Calculated properties

Calculations on a freestanding sheet of molybdenum sulfide (MoS2) with PW91 yield a lowest q = 0 optical phonon frequency ν_opt (minus sign if imaginary) of 274.6 1/cm.
Calculations on gamma-TiAl (P4/mmm) (biaxially strained by +2.4% in the (100) plane) with LDA yield a lowest q = 0 optical phonon frequency ν_opt (minus sign if imaginary) of 252.2 1/cm.
With GFN1-xTB (tight binding), we obtain for Al3InP4 (P-43m) (-0.5% uniaxial strain along [001]) a lowest q = 0 optical phonon frequency ν_opt (minus sign if imaginary) of 78.21 1/cm.
Calculations on magnesium zinc sulfide (Mg3ZnS4) (Cmmm) with SevenNet-0 (machine-learned potential) yield a lowest q = 0 optical phonon frequency ν_opt (minus sign if imaginary) of 73.62 1/cm.
Calculations on GeSi5C5Sn (Cm) with MACE-MPA-0 (machine-learned potential) yield a lowest q = 0 optical phonon frequency ν_opt (minus sign if imaginary) of 106.3 1/cm.
With GGA-PBEsol, we obtain for HfSi2C3 (Cmc2_1) a lowest q = 0 optical phonon frequency ν_opt (minus sign if imaginary) of 125.1 1/cm.
With MACE-MPA-0+D3(BJ) (machine-learned potential), we obtain for yttrium indium aluminum nitride (YIn2AlN4) (I4/mmm) (under 4 GPa) a lowest q = 0 optical phonon frequency ν_opt (minus sign if imaginary) of -318.1 1/cm.
Calculations on Tl3ClBr2 (P-6m2) with GGA-PBEsol yield a lowest q = 0 optical phonon frequency ν_opt (minus sign if imaginary) of 25.10 1/cm.
Calculations on lithium gold oxide (LiAuO) (Fddd) with r²SCAN yield a lowest q = 0 optical phonon frequency ν_opt (minus sign if imaginary) of -161.6 1/cm.
With PET-MAD-S 1.6 (machine-learned potential), we obtain for Rb5PI2 (P4/mmm) (remark: doubtful: it relaxed to a cell whose proportions differ from the given one's by over 8%) a lowest q = 0 optical phonon frequency ν_opt (minus sign if imaginary) of -43.87 1/cm.
With GGA-PBEsol, we obtain for ZrSi5N8 (F-43m) a lowest q = 0 optical phonon frequency ν_opt (minus sign if imaginary) of 226.8 1/cm, a ⟨ε_∞⟩ of 6.422, a zero-frequency electronic refractive index (directional average) of 2.534 and a birefringence Δn (n_e − n_o) of 0.000.
With LDA, we obtain for TlGaPAs (Pmm2) (+2% uniaxial strain along [001]) a lowest q = 0 optical phonon frequency ν_opt (minus sign if imaginary) of 50.62 1/cm.
Calculations on TaNbC2 (P-3m1) with r²SCAN yield a lowest q = 0 optical phonon frequency ν_opt (minus sign if imaginary) of 96.66 1/cm.
Calculations on B2NP (P3m1) with PET-OMat-S (machine-learned potential) yield a lowest q = 0 optical phonon frequency ν_opt (minus sign if imaginary) of 269.0 1/cm.
With CHGNet 0.3.0+D3(BJ) (machine-learned potential), we obtain for tungsten molybdenum sulfide (W3MoS8) (P-6m2) a lowest q = 0 optical phonon frequency ν_opt (minus sign if imaginary) of 12.47 1/cm.
With r²SCAN, we obtain for indium gallium nitride (InGaN2) (P3m1) ((0001) in-plane biaxial strain of +1.5%, no out-of-plane cell relaxation) a lowest q = 0 optical phonon frequency ν_opt (minus sign if imaginary) of 115.6 1/cm.